Calculated properties

H at the coincidence interface of Mo(110) with N-terminated TiN(111), one solute atom per 0.98 nm², matched at 14:13 surface cells, rotated by 0.8°, TiN strained by 0.2% and -2.7% by GGA-PBEsol (remark: the same calculation in r2SCAN missed its lab check; an idealized interface, with no sites tried inside the TiN; the fracture surfaces are metastable) -> Rice-Wang ΔW_sep per solute, solute retained on the cleaved Mo surface (< 0 embrittling) -0.71 eV
metal-ferroelectric-metal stack of (001)-oriented Pca2_1 HfO2 and Si-terminated MoSi2(001) at zero bias, 8 cation planes thick, tetragonal MoSi2 strained to fit the film, abrupt single-domain model, polarization counted from cubic fluorite by PBEsol on r2SCAN+rVV10 geometries (remark: the same calculation in HSE06 missed its lab check) -> electron Schottky barrier height with polarization pointing away from the interface 1.65 eV, electron injection barrier at the electrode to which the polarization points 2.28 eV, Schottky barrier for holes Φ_Bp (P away from the contact) 2.80 eV, p-type Schottky barrier with polarisation pointing towards the interface 2.17 eV
the gas-phase reaction Al(CH3CH(CH2)CH3)2(EtCp) → Al(EtCp) + CH3CH(CH3)CH2CH2CH(CH3)CH3 by r2SCAN+rVV10//PBE0-D3(BJ) (remark: not checked against measurements) -> enthalpy change for the reaction at 298 K 49.3 kJ mol⁻¹
Si(OH)3-SiH3 + HF2⁻ + NH4⁺ (aqueous Si–Si cleavage, Si cluster model), 3 additional explicit water molecules, 1 M preassociated etchant, associative pathway by ωB97M-V/C-PCM//B3LYP-D4 (remark: this method missed its lab check) -> overall free-energy barrier ΔG‡ (25 °C, largest climb from the reactants or any earlier minimum) 83.0 kJ mol⁻¹, log10 of the reaction rate per bond in 1/s from the Eyring equation at 25 °C with the preassociated etchant complex at 1 M -1.8
clean Ru(0001) surface, reaction HfCp(NMe2)3 → Hf(C5H5)(NMe2)2* + NMe2* (HfCp(NMe2)3 = (cyclopentadienyl)tris(dimethylamido)hafnium) at a full inhibitor layer of 2,2,6,6-tetramethyl-3,5-heptanedione (enol) (bound by Hthd → C11H19O2* + ½ H2; 1.9 per nm²), 1.57 nm² supercell, gas pressure 10 Pa by transition-state theory on r2SCAN+rVV10 (remark: not checked against measurements; from a constrained structure, not a true saddle; the inhibitors move aside, over an unknown barrier; with estimated vibrations) -> log10 of the pre-exponential factor for the reaction from the adsorbed state in s⁻¹ at 250 °C 8.4, log k (base 10, k in s⁻¹) for the surface reaction from the adsorbed state at 250 °C -33.3
C adsorbed on Al/Ni-terminated NiAl(110), lowest-energy site at a coverage of 1.4 C/nm² by rev-vdW-DF2 -> lowest of three vibrational eigenfrequencies with only the C atom free to move 337 cm^-1, ν_mid(C) (middle of 3 modes, fixed host) 546 cm^-1, highest of the three C normal-mode frequencies in a rigid host 766 cm^-1
O-enriched TiN(001)/a-Al2O3/TiN(001) stack (+5.2 O/nm²), interface (1) by r2SCAN meta-GGA (remark: one small model of the interface; the same calculation in HSE06 failed its lab check) -> electron Schottky barrier height at the metal/oxide interface 3.14 eV
CH3CH(CH3)NC(CH3)N(ads) → CH3CH(CH3)NCCH3(ads) + N(ads) on Al-terminated θ-phase CuAl2(001) by optB88-vdW//rev-vdW-DF2 (remark: the same calculation in rev-vdW-DF2 missed its lab check) -> activation barrier relative to the adsorbed reactant 0.84 eV
lone C ad-atom directly on TiN(100), with no layer in between by transition-state theory on RPBE with r2SCAN+rVV10's prefactor (remark: the same calculation in r2SCAN+rVV10 missed its lab check on barriers) -> surface-diffusion hop rate per path, lowest-barrier direction, 25 °C 2.9e-10 s⁻¹, surface-diffusion hop rate per path, lowest-barrier direction, 100 °C 8.2e-06 s⁻¹, surface-diffusion hop rate per path, lowest-barrier direction, 250 °C 0.98 s⁻¹, surface-diffusion hop rate per path, lowest-barrier direction, 400 °C 650 s⁻¹
WSi2 (space group I4/mmm, no. 139), Mg_Si defect, chemical potentials bounded by the elemental phases or spontaneous vacancy formation, competing compounds not considered by PBEsol on r2SCAN geometries (remark: not checked against measurements; may not be converged with the cell's size) -> defect formation energy of dissolved Mg, W-rich chemical potentials, bulk Mg reference 0.77 eV, defect formation energy of dissolved Mg, Si-rich chemical potentials, bulk Mg reference 1.44 eV
iodine transfer from adsorbed CH3I to the Si-terminated (10-11) surface of hexagonal MoSi2 to form adsorbed CH3 by r2SCAN+rVV10//rev-vdW-DF2 (remark: not checked against measurements; the surface itself rearranges) -> reaction energy at infinite separation of the adsorbed species -2.02 eV
amorphous oxide of In and Zn in the atomic ratio 1:3, O atom (bonded to 3 In and 1 Zn; 3.69 Å from the defect) at interstitial H (charge +1; as a hydroxyl; nearest metals Zn at 2.3 Å, Zn at 2.4 Å, Zn at 2.4 Å, Zn at 2.6 Å and Zn at 2.6 Å) by LAK on r2SCAN geometries (remark: such values missed their lab check; a learned potential made the glass) -> ¹⁷O NMR quadrupolar coupling parameter C_Q -1.81 MHz